Computed values

r2SCAN gives the C_O–F_O complex in baddeleyite-type HfO2 (most stable configuration of each charge state) (remark: the pair may not be bound; not checked against measurements) a (4+/2+) transition level above the valence band of 1.76 eV, a shift per unit pressure of the (+4/+2) defect level measured from the valence band edge, ET − EV of 8 meV/GPa and a pressure coefficient of the depth of the (+4/+2) charge transition level below the conduction band edge of -2 meV/GPa. r2SCAN+rVV10 gives the band of the symmetric C-H stretch of CH3 bonded to N (4 modes per cell) at the reacting site after the step N-H* + Hf(NMe2)4 → N-Hf(NMe2)3* + HNMe2 on (0001) surface of β-Si3N4 bearing 6.0 NH2 and 6.0 NH per square nanometer (computational cell 1.5 nm² in area) (remark: the product may have lower forms) an average length of the stretching bonds of 1.104 Å and a k∥ (Cartesian, interatomic, along the bond) of 26.6 eV/Å². a collision-limit estimate on ωB97M-V//PBE0-D3(BJ) predicts that the gas-phase reaction Rh(C5Me5)(chd) → Rh(C5Me5) + chd (chd: 1,3-cyclohexadiene) (remark: not checked against measurements; unsure, as CCSD(T) disagrees) has a log₁₀ of the upper-bound high-pressure-limit rate coefficient in s⁻¹ at 200 °C of -15.4, a log₁₀ of the upper-bound high-pressure-limit rate coefficient in s⁻¹ at 300 °C of -9.1 and a log₁₀ of the upper-bound high-pressure-limit rate coefficient in s⁻¹ at 400 °C of -4.7. r2SCAN+rVV10 predicts that the reaction SiCl4(g) → SiCl3* + Cl* (dissociative adsorption; SiCl3 goes to the C atom and Cl to the Si atom) at an atom of a step's edge and the lower terrace's nearest (bare C and bare Si) on H-covered 4H-SiC(0001) with bilayer steps, apart from the reacting sites (slab model with a 2.62 nm² lateral cell) (remark: not checked against measurements) has a pre-reaction adsorption energy, negative when bound of -0.36 eV and a reaction energy ΔE, separated reactants → product of -2.26 eV. CCSD(T)//ωB97X-D3(BJ) predicts that the gas-phase dissociation InMe2F → InMeF + CH3 (remark: not checked against measurements) has a bond dissociation energy D_0 of 2.67 eV. r2SCAN+rVV10 gives AlMe3 adsorbed on bare amorphous Al2O3 (coverage 0.90 × 10¹⁴ cm⁻², molecular state) (remark: not checked against measurements; one small patch, and a learned potential made the glass; counts from the monomer, though the vapour can be largely dimers; at best metastable, as a reacted form is lower in r2SCAN+rVV10) an E_ads (negative for stable adsorption) of -2.61 eV. r2SCAN gives a Zn atom (bonded to 4 O at 1.93 to 1.98 Å) in amorphous oxide of In and Zn in the atomic ratio 1:1 (quenched structure 4, no defects) (remark: such values missed their lab check; a learned potential made the glass) a ⁶⁷Zn quadrupolar coupling constant C_Q of 18.0 MHz and an electric field gradient asymmetry parameter of 0.51. r2SCAN+rVV10 predicts that 1,2,4-triazole adsorbed on α-cristobalite SiO2(101) with 4.9 single silanols per nm² (coverage 0.61 × 10¹⁴ cm⁻², molecular state) has an adsorbate net charge from Bader analysis of 0.08 e and a vacuum-level change caused by the adsorbate of -0.28 eV.